First-principles data

Crystal, Symmetry, Case, Method, "BEEF-vdW energy difference, this structure minus the lower one in its trial report [meV/atom]"
SrO2, I4/mmm, compare: structure, BEEF-vdW against the same structure relaxed again, 35